Calculated properties

WRbCs2F6 (space group Fm-3m) was studied in r2SCAN-L, where its mean atomic volume equals 21 Å^3/atom. Co4N (space group Pm-3m) (-1% uniaxial strain along [111]) was studied in r²SCAN, where its mean atomic volume equals 10 Å^3/atom.